{"compound": "elementary step SiH(CH3)3* → SiH(CH3)2* + CH3* over Mo(110) in the presence of 2.9 preadsorbed (CH3)3CN species per nm²", "system": "supercell area of 1.75 nm²", "method": "RPBE//rev-vdW-DF2", "remark": "only an estimate, as no saddle converged", "E_a,app (from the gas-phase reactant) [eV]": 2.78}
{"compound": "dissociation of adsorbed HCOOH to adsorbed COOH and H on Ir(211) with 1.6 preadsorbed acetylacetonate ligands per nm²", "system": "1.82 nm² cell, acac: acetylacetonate", "method": "r2SCAN+rVV10//rev-vdW-DF2", "remark": "the same calculation in rev-vdW-DF2 missed its lab check on clean surfaces' barriers; the layer has a lower arrangement that the search missed; counts from the reactant's rearranged layer; the top may be too high, as its layer is in a higher form than the reactant's; the search may have missed a lower arrangement of the layer; any barrier to entering the layer is left out", "E_a,app (from the gas-phase reactant) [eV]": -1.01}